We ran HSE06 hybrid DFT on La3ScLu4S12 in Pm (remark: doubtful: it includes the strain energy of another functional's geometry) and found that its energy relative to the composition-weighted average of LaLuS3 and ScLuS3 in their Pnma forms is 9.713 meV/atom.
We ran HSE12s on LaScLu2S6 in Pmn21 (remark: doubtful: it includes the strain energy of another functional's geometry) and found that its energy relative to the composition-weighted average of LaLuS3 and ScLuS3 in their Pnma forms is 5.615 meV/atom.